{"compound": "S at the coincidence interface of Ir(111) with N-terminated wurtzite AlN(000-1)", "system": "substituting on the most open Ir site, one solute atom per 0.77 nm², matched at 4:3 surface cells, rotated by 30°, AlN strained by 1% and 1%", "method": "r2SCAN", "remark": "not checked against measurements; an idealized interface, with no sites tried inside the AlN", "E_seg relative to a substitutional site in bulk Ir (negative if bound) [eV]": -1.98}
{"compound": "interfacial P in the Ir(111)/two-layer graphene coincidence supercell", "system": "most stable interstitial site, one solute atom per 0.83 nm², matched at 13:16 surface cells, rotated by 13.9°, graphene strained by -0.5% and -0.5%", "method": "r2SCAN+rVV10", "remark": "not checked against measurements; an idealized interface, with no sites tried inside the graphene", "E_seg relative to a substitutional site in bulk Ir (negative if bound) [eV]": -2.35}
{"compound": "Ru at the Ir(111)/α-Al2O3(0001) coincidence interface with Al-terminated α-Al2O3", "system": "one impurity atom per 0.77 nm², near-coincidence match of 3:1 surface cells, in-plane rotation 30°, misfit accommodated by straining Al2O3 -1.1% and -1.1%", "method": "RPBE", "remark": "not checked against measurements; an idealized interface, with no sites tried inside the Al2O3; the cell's two interfaces act on each other across the thin layer", "solute binding energy at the most stable site relative to a substitutional site in bulk Ir, negative if bound [eV]": -0.10}
{"compound": "Ru solute atom at a CSL interface of Ir(111) and Ti(0001)", "system": "Γ = 1/1.02 atoms/nm², 16:13 interface supercell, twisted by 13.9°, Ti lattice strained 2.7% and 2.7%", "method": "PBEsol", "remark": "not checked against measurements; an idealized interface, with no sites tried inside the Ti; the interface's composition is only metastable; a lower structure may exist", "solute binding energy at the most stable site relative to a substitutional site in bulk Ir, negative if bound [eV]": 0.04}
{"compound": "tantalum at the Σ5 (310)[001] symmetric tilt grain boundary in fcc iridium", "system": "Ir substitutional site, 2.3 Å off the boundary plane, 1 solute/0.94 nm²", "method": "r2SCAN", "remark": "this method missed its lab check", "E_seg relative to a substitutional site in bulk Ir (negative if bound) [eV]": -0.13}
{"compound": "Ta at the coincidence interface of Ir(111) with bcc Ta(110)", "system": "one solute atom per 0.77 nm², matched at 6:5 surface cells, rotated by 19.5°, Ta strained by 0.8% and -1.3%", "method": "PBEsol", "remark": "not checked against measurements; an idealized interface, with no sites tried inside the Ta", "solute binding energy at the most stable site relative to a substitutional site in bulk Ir, negative if bound [eV]": 0.06}
{"compound": "Ni segregant at the N-terminated Ir(111)/TiN(111) coincidence interface", "system": "one impurity atom per 1.02 nm², near-coincidence match of 16:13 surface cells, in-plane rotation 13.9°, misfit accommodated by straining TiN 0.8% and 0.8%", "method": "r2SCAN", "remark": "not checked against measurements; an idealized interface, with no sites tried inside the TiN", "solute binding energy at the most stable site relative to a substitutional site in bulk Ir, negative if bound [eV]": -0.76}